formula; space group; case; theory; remark; hole mass (harmonic mean over directions) [m_e]
trigonal ordered Sn0.125Si0.875C; P3m1, no. 156; -; PBEsol+D3(BJ); -; 0.595
Ge3Si3N8; P-6; +1.5% biaxial strain in the (0001) plane, other dimensions held; DFT (PBE); doubtful; 2.949